DFT results

We ran r²SCAN on a (20-21)-oriented MnRu3 surface (No. 194) and found that its surface energy is 2.67 J/m².